When SiCl₃F on the Ni/Si-terminated NiSi(010) surface (b < a < c setting) is calculated with rev-vdW-DF2, the intra-adsorbate F–Si bond length is 1.59 Å and the intra-adsorbate Si–Cl bond length is 2.03 Å.

We ran rev-vdW-DF2 with HSE06 band edges on a chromium dopant on an aluminum site in AlGaSb₂ in P-4m2 (ordered structure, atoms exchanged with the bulk elements) (remark: not checked against measurements) and found that its ΔH_f (E_F = E_VBM + E_g/2) is 2.06 eV and its equilibrium charge state for a mid-gap Fermi level is 0.00 e.

When the product complex of the gas-phase ligand exchange Pt(CH3)3Cp + Al(CH3)3 → Pt(CH3)4 + Al(CH3)2Cp (singlet state) is calculated with r2SCAN-D4//ωB97X-D3(BJ) (remark: not checked against measurements), the enthalpy minus the summed enthalpies of the isolated reactants, all at 298 K is -37.5 kJ mol⁻¹.

When a bismuth dopant on a niobium site in Al₃Nb in I4/mmm is calculated with r2SCAN meta-GGA (remark: not checked against measurements), the solution energy of Bi relative to bulk Bi and bulk Nb is 6.29 eV.

When the band of the Si-Cl stretch of Cl bonded to Si (one mode per cell) at the reacting site before the step Cl* + H* → HCl(g) (at neighbouring atoms of two dimers in one row (Si-Cl and C-H)) on otherwise clean Si(001)-(2×1) surface (simulation cell of 2.4 nm²) is calculated with DFT (PBEsol), the mean length of the bonds involved in the stretch is 2.098 Å.

We ran harmonic transition-state theory on optB88-vdW//rev-vdW-DF2 on the reaction AlCpI* → AlI* + (Cp)* on Al/Rh-terminated RhAl(110) (remark: the same calculation in rev-vdW-DF2 missed its lab check on barriers; an adsorbate's ring lies on the surface, and has nearly left its metal) and found that its log10 of the forward rate coefficient in s⁻¹ at 200 °C is 11.0, its log10 of the forward rate coefficient in s⁻¹ at 300 °C is 11.4 and its log10 of the forward rate coefficient in s⁻¹ at 400 °C is 11.7.

We ran CCSD(T) with measured sublimation enthalpies and rev-vdW-DF2's formation energy of the solid on the reaction TaH3Cp2(g) + 2 SiH3CH3(g) → TaSi2(s) + 2 CpH(g) + 2/3 CH3CCH(g) + 31/6 H2(g) and found that its heat of reaction at 298 K (ΔH) is 1.72 eV.

When tetragonal (P42/nmc) HfO2 with La on 6.25% of the cation sites and Nb on 6.25% of the cation sites (clamped to the polar phase's (001) plane at 0% biaxial strain, in its own lowest orientation, one quasi-random Hf28La2Nb2O64 cell) is calculated with r2SCAN+rVV10 (remark: the tetragonal cell is distorted, and is tetragonal only on average), the σ_∥ (mean in-plane stress, tensile positive) is -0.3 GPa.

When the gas-phase proton-transfer reaction RuHF₄ + H₂ → RuH₂F₃ + HF is calculated with ωB97X-D3(BJ), the transition-state entropy at 298 K and 1 bar (relative to the separated reactants, quartet path, step 1 of 2) is -92.3 J/(mol K) and the zero-point contribution to the transition-state enthalpy (relative to the separated reactants, quartet path, step 1 of 2) is -6.4 kJ/mol.

We ran PBEsol ΔSCF on r2SCAN+rVV10 geometries on a surface O atom (bonded to H and Si, and to Al of the adsorbate; level with the adsorbate-free surface's top heavy atom) beside intact adsorbed Al(OEt)3 on α-cristobalite SiO2(101) with 4.9 single silanols per nm² (coverage 0.61 per nm²) (remark: its lab check passed, but had no case like this) and found that its binding energy E_b of the oxygen 1s level with respect to the vacuum level of the surface without adsorbates (calibrated to one measured line) is 539.80 eV and its binding energy offset of the oxygen 1s photoemission peak from the substrate's own peak is 1.85 eV.

We ran HSE06 on r2SCAN geometries on an O atom (bonded to 2 In and 1 Ga; 2.47 Å from the defect) at an O vacancy (charge 0; the missing O was bonded to 3 In and 1 Ga; nearest metals In at 1.7 Å, Ga at 2.1 Å, In at 2.3 Å, In at 2.4 Å and Ga at 3.0 Å) in amorphous In-Ga oxide (In:Ga = 1:2) (remark: such values missed their lab check; a learned potential made the glass) and found that its electric quadrupole coupling constant C_Q of the O-17 nucleus is 6.66 MHz.

When the reaction HCl* → Cl* + H* on Ru/Si-terminated CsCl-type RuSi(110) precovered with 3.1 Cl per nm² (A = 0.97 nm²) is calculated with harmonic transition-state theory on optB88-vdW//rev-vdW-DF2 (remark: the same calculation in rev-vdW-DF2 missed its lab check on clean surfaces' barriers; any barrier to entering the layer is left out), the common logarithm of the reaction probability per surface collision from the gas phase at 300 °C, layer blocking not included is -0.5.

When an O atom (neighbours Ga at 1.86 Å (which has 5 O), Zn at 1.89 Å (5 O), Zn at 1.90 Å (4 O); 3.94 Å from the defect) at an O vacancy (charge +2; the missing O was bonded to 3 In and 1 Zn; nearest metals Zn at 2.0 Å, In at 2.2 Å, In at 2.6 Å, Zn at 2.8 Å and In at 3.2 Å) in amorphous indium gallium zinc oxide with an atomic ratio of In:Ga:Zn = 2:1:2 (broadening of 1 eV, energy axis shifted so the ZnO peak matches experiment) is calculated with LAK with a full core hole on r2SCAN geometries (remark: not checked against measurements; a learned potential made the glass), the O K-edge σ_abs at peak 1 of 6 is 0.99 Mb, the O K-edge absorption cross section at the 2nd of 6 peaks is 0.95 Mb, the σ_abs at the 3rd of 6 O K-edge peaks is 0.58 Mb, the O K-edge absorption cross section at the 4th of 6 peaks is 0.49 Mb, the O K-edge absorption cross section at the 5th of 6 peaks is 0.51 Mb and the O K-edge absorption cross section at the 6th of 6 peaks is 0.42 Mb.

When an O atom (bonded to 2 Ga and 1 Zn at 1.82 to 2.05 Å) in amorphous Ga-Zn oxide (Ga:Zn = 1:5) (defect-free, quenched sample 4) is calculated with HSE06 on r2SCAN geometries (remark: such values missed their lab check; a learned potential made the glass), the electric quadrupole coupling constant C_Q of the O-17 nucleus is 5.48 MHz.

When Ge-doped BP (F-43m, 3.12% of P sites substituted, 1.3×10²¹ cm⁻³) (neutral dopants arranged periodically, fixed undoped r2SCAN cell, without spin-orbit interaction) is calculated with r2SCAN meta-GGA (remark: not checked against measurements), the Fermi level position below the valence band maximum is 0.331 eV and the CBM position above E_F is 1.626 eV.

When an ordered monolayer of the carboxylic acid C13H26O2 (R-COOH → RCOO* + H*, R = dodecyl, H* on a surface anion) on unpassivated (010) face of β-Ga₂O₃ (packing density 4.37 molecules/nm², 3 per supercell) is calculated with optB88-vdW on rev-vdW-DF2 geometries (remark: this kind of calculation missed its lab check; such changes were mostly too negative), the work function shift relative to the uncoated surface, from the vacuum potential step in the absence of band bending is -1.71 eV.

When N on Ge's site next to Sn on Ge's site in diamond-cubic Ge in Fd-3m (in its lowest form at each charge) is calculated with HSE06 hybrid DFT, the relaxation volume for q = +1, E_F at the VBM is -15.3 Å³, the relaxation volume at charge +1, Fermi level at the bottom of the conduction band is -7.1 Å³, the sensitivity of the defect formation energy to biaxial tensile strain in the (001) plane, charge state +1, electron chemical potential at the VBM is 90 meV/%, the strain sensitivity of the defect formation energy under [110] uniaxial tensile stress, signed minimum over orientations (q = +1, Fermi level at VBM) is 41 meV/% and the upper limit over orientations of the formation energy vs. tensile strain slope, uniaxial stress along [110], charge +1, Fermi energy at the valence band edge is 47 meV/%.

We ran r2SCAN meta-GGA on an O atom (bonded to 2 In and 1 Ga; 3.53 Å from the defect) at interstitial H (charge -1; as H on metal; nearest metals In at 1.8 Å, In at 2.0 Å, Ga at 3.1 Å, Ga at 3.5 Å and Ga at 3.7 Å) in amorphous In-Ga oxide (In:Ga = 1:1) (remark: such values missed their lab check; a learned potential made the glass; usually not the lowest form at this charge) and found that its electric quadrupole coupling constant C_Q of the O-17 nucleus is 6.18 MHz and its quadrupolar asymmetry is 0.19.

We ran r2SCAN meta-GGA on an O atom (bonded to 1 In and 3 Ga at 2.03 to 2.15 Å) in amorphous indium gallium zinc oxide with an atomic ratio of In:Ga:Zn = 1:2:1 (defect-free quenched configuration #7) (remark: such values missed their lab check; a learned potential made the glass) and found that its electric quadrupole coupling constant C_Q of the O-17 nucleus is 2.38 MHz and its quadrupolar asymmetry is 0.42.

When the gas-phase oxidative-addition TS for Mo(CO)₅ + H₂S → MoH(SH)(CO)₅ (singlet PES) is calculated with ωB97X-D3(BJ), the unsigned imaginary frequency ν_i is 710 cm⁻¹, the r_C–H (extra reactant–reactant bond) is 1.79 Å, the Mayer bond order of the extra carbon–hydrogen bond connecting the two reactant fragments is 0.15 and the total Hirshfeld charge of the reactant 1 fragment is 0.17 e.

When N₂O on Ru(0001) + 3.1 Me-amd/nm² precoverage (1.59 nm² cell, Me-amd: N,N'-dimethylacetamidinate) is calculated with r2SCAN+rVV10//rev-vdW-DF2 (remark: the same calculation in rev-vdW-DF2 missed its lab check on clean surfaces; an adsorbed state may be short-lived; the clean surface's cell may differ in width), the change in adsorption energy relative to the clean surface (positive = weaker binding) is -0.03 eV.

We ran rev-vdW-DF2//r2SCAN+rVV10 on SiMe3Cl adsorbed on bare amorphous HfO2 (coverage 0.84 per nm², intact) (remark: not checked against measurements; one small patch, and a learned potential made the glass; at best metastable, as a reacted form is lower in r2SCAN+rVV10) and found that its E_ad (negative values indicate attraction to the surface) is -0.94 eV.

We ran r2SCAN meta-GGA on an H atom (of a hydroxyl; nearest O at 1.016 and 1.51 Å; its O has Zn at 2.07 Å (which has 4 O), In at 2.22 Å (6 O), In at 2.35 Å (6 O)) at interstitial H (charge -1; as a hydroxyl; nearest metals Zn at 2.2 Å, Zn at 2.4 Å, In at 2.5 Å, Zn at 2.7 Å and In at 2.7 Å) in amorphous indium gallium zinc oxide with an atomic ratio of In:Ga:Zn = 5:1:6 (remark: such values missed their lab check, which had only other elements; a learned potential made the glass; it may ionize in a larger cell; metals trap two of the electrons, and in HSE06 such forms are almost never as stable as charge +1) and found that its NQCC C_Q for ²H is 0.155 MHz and its quadrupolar asymmetry is 0.08.

We ran PBEsol on HSE06 geometries on a manganese dopant on a hafnium site in ZrHfO₄ in Pc (polar orthorhombic phase, Hf and Zr in alternate (001) planes, charge -1, spin 2, about C1 symmetry, nucleus: O with 1 Mn at 1.93 Å, 1 Hf at 2.14 Å and 1 Zr at 2.19 Å, 1.93 Å from the atom with the most spin) and found that its ¹⁷O isotropic hyperfine coupling constant is 0.20 MHz, its axial component of the ¹⁷O hyperfine tensor, (A∥ − A_iso)/2 is 2.10 MHz, its nuclear quadrupole coupling constant of ¹⁷O is -3.36 MHz and its spin density integrated over the atom's Voronoi cell is 0.040 electrons.

We ran rev-vdW-DF2 on subsurface interstitial O under the Co/Si-terminated CoSi2(110) surface (the most weakly bound atom of an adsorbed layer of 9.9 O atoms/nm² (8 per cell), with the others left on the surface, most stable site up to 2.15 Å deep) (remark: this method missed its lab check on pure metals; metastable, as a structure with a displaced host atom lies lower) and found that its energy relative to adsorbed O is 0.92 eV.

When an antimony dopant on a magnesium site in MgO in Fm-3m (charge state -1, free-carrier scattering neglected, defect concentration 1 × 10²⁰ cm⁻³, T = 300 K, RTA) is calculated with HSE06 (partly with r2SCAN force constants) + T-matrix and Boltzmann transport (remark: the same calculation in r2SCAN missed its lab check on dopants that give free carriers; the defect's scattering is probably a little low; may not be converged in the phonon mesh), the frequency below which phonons carry 50% of the heat is 8.0 THz and the MFP below which phonons contribute 50% of the lattice thermal conductivity is 9.8 nm.

We ran ωB97M-V/SMD//B3LYP-D4 on the reaction in which HF cleaves the B–O bond of the borosilicate glass model fragment B(OH)₂-OSi(OH)₃ in an aqueous medium (1 additional explicit water molecule(s), etchant 1 mol/L, associative pathway) (remark: this method missed its lab check) and found that its free energy of adduct intermediate IM3 with respect to the isolated reactants at 25 °C is 39.4 kJ mol⁻¹ and its relative Gibbs energy of the post-reaction complex (25 °C, separated reactants as zero) is 12.9 kJ mol⁻¹.

When an H atom (no metal; nearest O at 2.31 and 2.46 Å) with the most spin in its sphere at an O vacancy with two H 3.8 and 4.0 Å away (charge +1; as unbonded H and H on metal; the missing O was bonded to 3 Ga; the metals nearest to the vacant site are Ga at 1.7 Å, Ga at 2.1 Å, Ga at 2.5 Å, Ga at 3.0 Å and Ga at 3.4 Å) in a-GaZnO (Ga:Zn = 5:1) is calculated with HSE06 on r2SCAN geometries (remark: a learned potential made the glass; this form is never the stable one in HSE06), the one-third of the trace of the ¹H hyperfine tensor is 1293 MHz, the ¹H HFCC (smallest-magnitude principal component) is 1287 MHz, the second-strongest principal hyperfine coupling to the hydrogen-1 nucleus is 1294 MHz and the ¹H HFCC (largest-magnitude principal component) is 1297 MHz.

We ran r2SCAN+rVV10 on a 4-atom Fe cluster on TiN(111) capped by 1 ML O occupying the N sites of the following layer (lowest-energy structure found, unreacted with the surface) (remark: this method missed its lab check; an idealized termination) and found that its average adatom–adatom binding energy per atom of the cluster, isolated-adatom reference (positive = attractive) is 0.17 eV, its E_form per atom (vs. bulk metal) is 1.80 eV, its mean adsorption energy per atom relative to free atoms (positive = exothermic) is 3.08 eV and its ΔE of fission into supported clusters of size 2 and 2 is 1.46 eV.

We ran r2SCAN meta-GGA on a Ga atom (bonded to 5 O; 3.86 Å from the defect) at an O vacancy holding one H (charge +1; as H on metal; the missing O was bonded to 1 In and 2 Ga; nearest metals Ga at 1.7 Å, In at 2.2 Å, Ga at 2.8 Å, Ga at 3.0 Å and Ga at 3.3 Å) in amorphous In-Ga oxide (In:Ga = 1:5) (remark: such values missed their lab check; a learned potential made the glass; includes a lasting rearrangement of the glass; the sign means little, as η is near 1) and found that its ⁷¹Ga quadrupolar coupling constant C_Q is 10.3 MHz and its quadrupolar asymmetry is 0.92.

When InMe3 adsorbed on AlN(0001), with three F for every four top Al atoms (molecular adsorption, coverage 1.00 nm⁻²) is calculated with ωB97M-V//r2SCAN+rVV10 (remark: not checked against measurements; partly dissociated, with a bond stretched by over 18%; the slab has an unscreened polarization field; at best metastable, as a reacted form is lower in r2SCAN+rVV10; a bond of the surface opens), the E_ad (negative values indicate attraction to the surface) is -2.40 eV.

When one impact of a neutral 50 eV Ar atom on clean W(110) (normal incidence, aimed 0.1 Å from the center of the widest gap in the top layer, impact parameters 1.57 and 1.73 Å to two top-layer W atoms, slab temperature 0 K, depth measured from the topmost host atom (negative above it)) is calculated with r2SCAN molecular dynamics (remark: one trajectory, not a mean), the projectile–nearest-atom separation at 141.6 fs is 4.66 Å.